| compound | space group | method | energy of formation [eV per atom] |
|---|---|---|---|
| K2MgBeF6 | Fm-3m, #225 | DFT-r2SCAN | -3.36 |
| ZnFeInO4 | R3m, #160 | DFT-r2SCAN | -1.72 |
| IrPtBe2 | Fm-3m, #225 | DFT-r2SCAN | -0.74 |
| Sc2CO | R-3m | DFT-r2SCAN | -2.13 |
| sulvanite-type Cu3NbSe4 | - | DFT-HSE06 | -0.67 |
| Au3Si3P5 | Cm, #8 | r²SCAN+rVV10 | -0.12 |
| HfTaN2 | P63/mmc, #194 | DFT-r2SCAN | -1.47 |
| BaRh | Cmcm, #63 | DFT-r2SCAN | -0.22 |
| PbAuSe | P213, #198 | DFT-r2SCAN | -0.27 |
| BiSn2Te2 | I4/mmm, #139 | DFT-r2SCAN | -0.17 |
| Ti2ReC | I4mm, #107 | DFT-r2SCAN | -0.56 |
| BaPaP2 | Fd-3m, #227 | DFT-r2SCAN | -1.36 |